Computed values

[r2SCAN+rVV10] ML BiOI contacted by Cr(100): unrelaxed work of separation = 1.567 J/m², spacing = 1.928 Å, work function of the contact = 4.161 eV, change of vacuum level on adding the sheet = -0.025 eV
[r2SCAN+rVV10] ML SnS contacted by Ni(111): unrelaxed work of separation = 1.404 J/m², spacing = 2.293 Å, work function of the contact = 4.997 eV, change of vacuum level on adding the sheet = -1.075 eV
[r2SCAN+rVV10] ML WSSe (S side down) contacted by ZrSiSe: unrelaxed work of separation = 0.292 J/m², spacing = 3.366 Å, work function of the contact = 4.915 eV, change of vacuum level on adding the sheet = -0.643 eV
[r2SCAN+rVV10] ML α-In₂Se₃ (tetrahedral In down) contacted by Sb(011̄2): unrelaxed work of separation = 0.278 J/m², spacing = 3.441 Å, work function of the contact = 4.254 eV, change of vacuum level on adding the sheet = 1.445 eV
[r2SCAN+rVV10] ML SnSe contacted by VSe₂: unrelaxed work of separation = 0.370 J/m², spacing = 3.232 Å, work function of the contact = 5.225 eV, change of vacuum level on adding the sheet = -0.491 eV
[r2SCAN+rVV10] monolayer MoSe2 on As(01-12): unrelaxed work of separation = 0.387 J/m², spacing = 3.266 Å, work function of the contact = 4.542 eV, change of vacuum level on adding the sheet = -0.059 eV
[r2SCAN+rVV10] ML MoTe₂ contacted by TiN(110): unrelaxed work of separation = 1.147 J/m², spacing = 2.633 Å, work function of the contact = 3.074 eV, change of vacuum level on adding the sheet = 0.958 eV
[r2SCAN+rVV10] ML BiOI contacted by Ni(100): unrelaxed work of separation = 0.842 J/m², spacing = 2.345 Å, work function of the contact = 5.043 eV, change of vacuum level on adding the sheet = -0.760 eV